Simulation summary

## NaBaAs (space group F-43m)
r2SCAN results
volume: 35.0 Å³/atom

## SnPb3STeSe2 (space group Pmm2), -1% [100] uniaxial strain
AM05 results
calculated band gap: 0.29 eV